Computed values

crystal	system	functional	remark	result
aqueous conversion of [Au(H₂O)₂]⁺ and NH₂OH into [Au(NH₂OH)(H₂O)]⁺ and H₂O	ligand, in any protonation state: hydroxylamine	LC-ωPBE-D3(BJ)/SMD//B3LYP-D4 with no outer waters	the same calculation in ωB97M-V/SMD missed its lab check; the method's mean absolute error on like measurements is 8.8 log units	log10 of the binding constant at 25 °C 11.0
HCHO/Mo(111)	-	detailed balance with unit sticking on rev-vdW-DF2	this method missed its lab check on binding energies	log10 of the desorption rate constant in s⁻¹ (200 °C) -5.7; log10 of the desorption rate constant in s⁻¹ (300 °C) -1.8; log10 of the desorption rate constant in s⁻¹ (400 °C) 0.9